First-principles data

When interstitial oxygen in low-density amorphous InGaZnO₄ (4.75 g/cm³) (peroxide site, bond lengths at q = 0: O(1)–Ga 1.91 Å, O(1)–In 2.21 Å, O(2)–Zn 2.06 Å, O(2)–In 2.22 Å) is calculated with HSE06 (remark: a learned potential made the glass; not checked against measurements, and a related check on crystals missed; a single hole may be bound too weakly; one site in one model; a lower form of another sort isn't counted), the (0/−1) defect level below the bottom of the conduction band is 0.89 eV, the (−1/−2) defect level below the bottom of the conduction band is 1.32 eV, the acceptor ionization energy (0/−1) is 1.35 eV and the (−1/−2) defect level above the top of the valence band is 0.92 eV.